Compound; Case; Theory; Remark; Contact hyperfine parameter for O-17 [MHz]; Smallest-magnitude ¹⁷O A-tensor principal component [MHz]; ¹⁷O hyperfine principal value (intermediate in magnitude) [MHz]; ¹⁷O hyperfine principal value (largest in magnitude) [MHz]
InGaZnO4 (amorphous); "O atom (neighbours Ga at 1.86 Å (which has 4 O), Zn at 1.99 Å (4 O), Zn at 2.03 Å (4 O), In at 2.34 Å (6 O); 2.31 Å from the defect) at interstitial H (charge 0; as H on metal; nearest metals Zn at 1.7 Å, In at 1.9 Å, Ga at 2.8 Å, Zn at 2.8 Å and In at 2.9 Å)"; HSE06 on r2SCAN geometries; "a learned potential made the glass; the structure isn't a minimum in HSE06; this form is never the stable one in HSE06"; -31.4; -4.4; -4.5; -85.4